| Compound | Symmetry | Functional | Result |
|---|---|---|---|
| crawfordite (Na3Sr(CO3)(PO4)) | - | DFT (r2SCAN) | stiffness matrix element C44 21.4 GPa; stiffness matrix element C55 24.6 GPa; stiffness matrix element C66 10.6 GPa; stiffness matrix element C15 -5.4 GPa; stiffness matrix element C25 3.6 GPa; stiffness matrix element C35 -2.8 GPa |
| triclinic NSe2 | P1 | r²SCAN+rVV10 | stiffness matrix element C11 11.1 GPa; stiffness matrix element C12 8.8 GPa; stiffness matrix element C13 2.1 GPa; stiffness matrix element C22 16.3 GPa; stiffness matrix element C23 4.4 GPa; stiffness matrix element C33 8.0 GPa |
| monoclinic Mg(VO)2(PO4)2 | C2/m | r²SCAN+U | stiffness matrix element C44 44.3 GPa; stiffness matrix element C55 60.4 GPa; stiffness matrix element C66 24.4 GPa; stiffness matrix element C15 -8.0 GPa; stiffness matrix element C25 9.1 GPa; stiffness matrix element C35 -37.2 GPa |
| triclinic Tb2CuGe4O12 | P-1 | DFT (r2SCAN) | stiffness matrix element C44 44.5 GPa; stiffness matrix element C55 55.7 GPa; stiffness matrix element C66 48.5 GPa; stiffness matrix element C14 -10.7 GPa; stiffness matrix element C15 -2.1 GPa; stiffness matrix element C16 -12.3 GPa |
| DyRu2P2 | I4/mmm | DFT (r2SCAN) | stiffness matrix element C11 349 GPa; stiffness matrix element C12 136 GPa; stiffness matrix element C13 99.4 GPa; stiffness matrix element C33 259 GPa; stiffness matrix element C44 96.1 GPa; stiffness matrix element C66 158 GPa |
| triclinic C12H18N8O6 | P-1 | r²SCAN+rVV10 | stiffness matrix element C11 22.5 GPa; stiffness matrix element C12 16.3 GPa; stiffness matrix element C13 16.0 GPa; stiffness matrix element C22 27.6 GPa; stiffness matrix element C23 13.2 GPa; stiffness matrix element C33 26.4 GPa |
| monoclinic LaTaO4 (lanthanum tantalum oxide) | P21/c | DFT (r2SCAN) | stiffness matrix element C46 -42.5 GPa |
| tetragonal Cs4SeS | P4/mmm | r²SCAN+rVV10 | stiffness matrix element C11 22.5 GPa; stiffness matrix element C12 13.1 GPa; stiffness matrix element C13 10.8 GPa; stiffness matrix element C33 25.7 GPa; stiffness matrix element C44 4.6 GPa; stiffness matrix element C66 7.2 GPa |
| monoclinic intermetallic Mg2Ag2Ga3 | C2/m | DFT (r2SCAN) | stiffness matrix element C46 5.3 GPa |
| triclinic Cr(O2)F4 | P-1 | r²SCAN+rVV10 | stiffness matrix element C24 -1.1 GPa; stiffness matrix element C25 0.4 GPa; stiffness matrix element C26 2.0 GPa; stiffness matrix element C34 0.9 GPa; stiffness matrix element C35 0.7 GPa; stiffness matrix element C36 -1.6 GPa |
| triclinic ZnP4O11 | P-1 | DFT (r2SCAN) | stiffness matrix element C44 35.9 GPa; stiffness matrix element C55 33.4 GPa; stiffness matrix element C66 25.8 GPa; stiffness matrix element C14 1.6 GPa; stiffness matrix element C15 3.4 GPa; stiffness matrix element C16 -4.0 GPa |
| triclinic AgCu2SiF8 | P-1 | DFT (r2SCAN) | stiffness matrix element C45 2.4 GPa; stiffness matrix element C46 -4.5 GPa; stiffness matrix element C56 -2.9 GPa |
| monoclinic intermetallic Y2PtSn | P21/m | DFT (r2SCAN) | stiffness matrix element C11 148 GPa; stiffness matrix element C12 62.8 GPa; stiffness matrix element C13 38.6 GPa; stiffness matrix element C22 136 GPa; stiffness matrix element C23 85.3 GPa; stiffness matrix element C33 105 GPa |
| hexagonal CaRh3ZnSi (calcium rhodium zinc silicide) | P-6m2 | DFT (r2SCAN) | stiffness matrix element C11 182 GPa; stiffness matrix element C12 102 GPa; stiffness matrix element C13 128 GPa; stiffness matrix element C33 258 GPa; stiffness matrix element C44 73.8 GPa |
| trigonal Ba3Mg2Cu2Sb4 (barium magnesium copper antimonide) | P-3m1 | r²SCAN+rVV10 | stiffness matrix element C11 92.3 GPa; stiffness matrix element C12 28.3 GPa; stiffness matrix element C13 25.4 GPa; stiffness matrix element C33 75.2 GPa; stiffness matrix element C44 32.5 GPa; stiffness matrix element C14 4.3 GPa |
| monoclinic AgV6O15 (silver vanadium oxide) | Cm | r²SCAN+U | stiffness matrix element C44 44.2 GPa; stiffness matrix element C55 35.8 GPa; stiffness matrix element C66 43.7 GPa; stiffness matrix element C15 3.2 GPa; stiffness matrix element C25 -15.3 GPa; stiffness matrix element C35 -17.0 GPa |
| monoclinic SrSe3 (strontium selenide) | Pc | r²SCAN+rVV10 | stiffness matrix element C44 20.8 GPa; stiffness matrix element C55 10.0 GPa; stiffness matrix element C66 12.3 GPa; stiffness matrix element C15 -5.1 GPa; stiffness matrix element C25 1.8 GPa; stiffness matrix element C35 2.5 GPa |
| triclinic TiV3Sb2(PO4)6 | P1 | r²SCAN+U | stiffness matrix element C45 9.0 GPa; stiffness matrix element C46 -0.2 GPa; stiffness matrix element C56 -2.3 GPa |
| Ni3P2 | C2/m | DFT (r2SCAN) | stiffness matrix element C46 -9.1 GPa |
| BaRu2Ga2C | P4/mmm | DFT (r2SCAN) | stiffness matrix element C11 292 GPa; stiffness matrix element C12 116 GPa; stiffness matrix element C13 49.8 GPa; stiffness matrix element C33 105 GPa; stiffness matrix element C44 80.3 GPa; stiffness matrix element C66 113 GPa |
| V6MnNi | Pm-3 | DFT (r2SCAN) | stiffness matrix element C11 352 GPa; stiffness matrix element C12 95.2 GPa; stiffness matrix element C44 87.3 GPa |
| orthorhombic ScHfPt4Si2 (scandium hafnium platinum silicide) | Amm2 | DFT (r2SCAN) | stiffness matrix element C11 426 GPa; stiffness matrix element C12 153 GPa; stiffness matrix element C13 110 GPa; stiffness matrix element C22 292 GPa; stiffness matrix element C23 164 GPa; stiffness matrix element C33 298 GPa |
| monoclinic Na3Y(BO3)2 | P21/c | DFT (r2SCAN) | stiffness matrix element C46 -8.8 GPa |
| orthorhombic La5Ge6 (lanthanum germanide) | Cmmm | DFT (r2SCAN) | stiffness matrix element C11 116 GPa; stiffness matrix element C12 23.5 GPa; stiffness matrix element C13 61.9 GPa; stiffness matrix element C22 134 GPa; stiffness matrix element C23 42.0 GPa; stiffness matrix element C33 107 GPa |